* cubic GaAs, Ta interstitial defect (Ta_i), total magnetization (μB): 2 for q = +1, 1 for q = 0: HSE06 (remark: such values missed their lab check) emission width at 0 K (hole capture at charge 0) 0.12 eV
* germanium and cerium co-doped Hf0.5Zr0.5O2, monoclinic P21/c polymorph, 6.25% and 6.25% of cation sites respectively, cell and ions relaxed to zero stress, single Hf14Zr14Ge2Ce2O64 SQS cell: r2SCAN (remark: not checked against measurements) mean optical permittivity 4.78
* rutile SnO2 in #136, Y-for-Sn substitution (YSn), charge 0, spin 1/2, about Cs symmetry, nucleus: Sn with 6 O at 2.06 to 2.08 Å, 3.63 Å from the atom with the most spin: HSE06 (remark: the isotropic part lacks core polarization) isotropic ¹¹⁹Sn hyperfine coupling a 13.3 MHz, axial ¹¹⁹Sn hyperfine coupling b (A∥ = a + 2b) -0.47 MHz
* gas-phase abstraction Ru(CH3)Cp(CO)2 + CH3 → Ru(CH2)Cp(CO)2 + CH4: ωB97X-D3(BJ) reaction entropy at 298 K and 1 bar 7.0 J/(mol K), zero-point contribution to the reaction enthalpy 2.3 kJ/mol
* amorphous SiO2 surface with 4.1 OH groups per nm², band of the Si-O stretch of OH bonded to Si (mixed with the motion of the slab's own bonds; the lower in wavenumber of 2 such; 2 modes per cell) at the reacting site after the step O-H* + O-HfBr3* → (O)2HfBr2* + HBr (earlier: HfBr4 binds at O-H and loses Br as HBr), slab model with a cell area of 1.5 nm²: rev-vdW-DF2 (remark: such values missed their lab check in r2SCAN+rVV10; one small patch, and a learned potential made the glass; the product may have lower forms) harmonic wavenumber (intensity-weighted mean) 933 cm-1
* tetragonal TiSrO3, Ru-for-Ti substitution (RuTi), total magnetization (μB): 2 for q = +2, 3 for q = +1: HISS (remark: depends on the cell's size; may include a distortion of the host itself) mass-weighted displacement ΔQ between the charge states (+2/+1) 1.56 amu^½ Å, largest displacement of an atom between the charge states (+2/+1) 0.08 Å
* TiO2:Be,Sb (α-PbO2 type, 1 Be_Ti + 2 Sb_Ti per 16 f.u.), most stable arrangement identified, P1 cell fully relaxed at 0 GPa: r²SCAN+rVV10 (remark: not checked against measurements; the α-PbO2-type cell is partly reconstructed; the α-PbO2-type cell's phonons weren't tested) shortest lattice constant 4.552 Å, middle lattice constant 4.911 Å, longest lattice constant 5.525 Å, volume per formula unit 30.88 Å³, largest displacement from an ideal site 1.23 Å
* aqueous cleavage of the Si-O bond of SiF3-OAl(OH)3⁻ (a cluster model of a silicate of Al) by HF with H3O⁺, reactants plus 3 explicit H2O, preformed etchant complex conc. 1 M, associative mechanism: PBE0-D3(BJ)/SMD//B3LYP-D4 (remark: this method missed its lab check; includes the metal's uptake of water; the metal may hold too few waters; forms with a further bridge, which can be much lower, were left out) Gibbs energy of the reactant complex relative to the separated reactants (25 °C) -32.2 kJ/mol, Gibbs energy of the first transition state relative to the separated reactants (Si-F forms, 25 °C) -11.1 kJ/mol, Gibbs energy of the first intermediate relative to the separated reactants (adduct, 25 °C) -35.2 kJ/mol, Gibbs energy of the second transition state relative to the separated reactants (H transfer, 25 °C) -27.0 kJ/mol, Gibbs energy of the second intermediate relative to the separated reactants (adduct, 25 °C) -32.1 kJ/mol, Gibbs energy of the third transition state relative to the separated reactants (Si-O forms, 25 °C) -6.9 kJ/mol